First-principles data

| crystal | space group | case | functional | remark | ²⁹Si Fermi contact term [MHz] | anisotropic HF interaction constant b for ²⁹Si (defined by A∥ = a + 2b) [MHz] |
|---|---|---|---|---|---|---|
| β-trisilicon tetranitride | - | silicon–magnesium complex (SiN–MgSi), charge -2, spin 1/2, on the N site with 3 Si at a mean 1.74 Å, about Cs symmetry, nucleus: Si with 4 N at 1.75 to 1.76 Å, 2.83 Å from the atom with the most spin | r²SCAN on HSE06 geometries | the isotropic part lacks core polarization | 11.7 | -1.22 |
| alpha-quartz SiO2 | P3221 | Re on Si's site, charge +2, spin 1/2, about C2 symmetry, nucleus: Si with 4 O at 1.58 to 1.72 Å, 3.27 Å from the atom with the most spin, mean of 2 alike | DFT-HSE06 | the isotropic part lacks core polarization | -11.2 | -1.50 |
| diamond cubic Si | Fd-3m | Cl on Si's site, charge 0, spin 1/2, about C1 symmetry, nucleus: Si with 4 Si at 2.35 to 2.36 Å, 6.82 Å from the atom with the most spin | r²SCAN on HSE06 geometries | may be spin-contaminated; rough, as it's sensitive to the k-mesh; the isotropic part lacks core polarization | -41.9 | -2.91 |
| 3C-carborundum | #216 | platinum at the silicon position (PtSi), 3C polytype, charge +1, spin 1/2, about C1 symmetry, nucleus: Si with 4 C at 1.86 to 1.88 Å, 3.12 Å from the atom with the most spin | PBEsol on HSE06 geometries | the isotropic part lacks core polarization | 4.37 | 0.00 |